DFT results

CuZr₂Hf (P4/mmm, No. 123), neutral Cu-on-Zr antisite (Cu_Zr), 32-atom cell, from the pure elements by HSE06 (remark: doubtful: it includes the strain energy of another functional's geometry) → energy of formation 0.89 eV
Pd₃Pt₄TiSi₈ (Pm, No. 6), neutral Si-on-Pt antisite (Si_Pt) (site 4 of 4), 32-atom cell, from the pure elements by LDA (remark: doubtful: it includes the strain energy of another functional's geometry) → energy of formation 2.69 eV
W6PtNi (P4/mmm), neutral Ni-on-Pt antisite, 32-atom cell, from the pure elements by SevenNet-l3i5 (machine-learned potential) → energy of formation 0.59 eV
InB3N4 (P3m1), neutral B vacancy (site 2 of 3), 32-atom cell, from the pure elements by optB88-vdW (remark: doubtful: it includes the strain energy of another functional's geometry) → energy of formation 6.04 eV